First-principles data

crystal, case, theory, remark, harmonic frequency [cm⁻¹]
α-cristobalite SiO2(101) slab bearing 4.9 single silanols (≡Si-OH) per square nanometer of surface, "band of the Si-O stretch of OH bonded to Si (mixed with the bend of OH bonded to Si; motion of the slab's own bonds; the lower in wavenumber of 2 such; one mode per cell) at the reacting site before the step Ga-O-H* + HfCl4 → Ga-O-HfCl3* + HCl (earlier: GaMe3 binds at O-H and loses Me as CH4, then H2O replaces the grafted group's Me with OH, releasing CH4 (twice)), cell area 1.6 nm²", rev-vdW-DF2, such values missed their lab check in r2SCAN+rVV10, 874